## clean Co(0001), surface Co atom (bonded to H and 9 Co; level with the adsorbate-free surface's top heavy atom; one of 2 alike) beside reacted MeSH (split into CH3S (on Co) and H (on Co)), at a coverage of 1.19/nm²
r2SCAN ΔSCF on r2SCAN+rVV10 geometries results
remark: its lab check passed, but had no case like this; its calibration, in a metal, may not carry over; other products may be lower; about the mean of a spin-split line
Fermi-referenced Co 2p3/2 XPS binding energy calibrated to a single measured peak: 778.39 eV